Computed values

* non-crystalline InGaZnO4 formed by cooling at 3 kelvin per picosecond, O atom (bonded to 2 In and 2 Zn at 1.86 to 2.22 Å), quenched, defect-free, sample ID 2: HSE06 on r2SCAN geometries (remark: such values missed their lab check; a learned potential made the glass) C_Q (e²qQ/h) of ¹⁷O -2.49 MHz